formula & space group & theory & result \\
\hline
tetragonal KLaCuTe4 & P4/nmm & r²SCAN+rVV10 & shear modulus μ 18 GPa; tensile modulus 46 GPa \\
rhombohedral In3AlO6 & R-3 & HSE & calculated band-gap energy 3.4 eV \\